{"formula": "LiO8Ta3", "sg": "C2/c", "xc": "a search for hops corrected in HSE06 (with a learned potential, which alone relaxed some or all structures)", "HSE06 hydrogen interstitial migration energy for three-dimensional diffusion [eV]": 1.022}